{"formula": "N₄RuTa₃", "sg": "P3̄m1", "xc": "PBEsol", "phonon-limited resistivity at 300 K [μΩ cm]": 67.8}
{"formula": "TaRuNiCu", "sg": "Pmmm", "xc": "r2SCAN", "phonon-limited resistivity at 300 K [μΩ cm]": 13.5}
{"formula": "Al₅Ru₃", "sg": "P4mm", "xc": "PBEsol", "phonon-limited resistivity at 300 K [μΩ cm]": 33.6}
{"formula": "Ta2CoAl3", "sg": "R-3m", "xc": "r2SCAN", "phonon-limited resistivity at 300 K [μΩ cm]": 39.8}